* wurtzite-stannite Cu2HgSiS4, indium atom occupying a mercury lattice site (In_Hg), 1 in 4: DFT-r2SCAN energy of substitution -0.03 eV
* ThCr2Si2-type BaRu2As2 [I4/mmm]: optB88-vdW density of electronic states g(E) within roughly 0.4 eV on either side of the Fermi level 0.419 states/eV per atom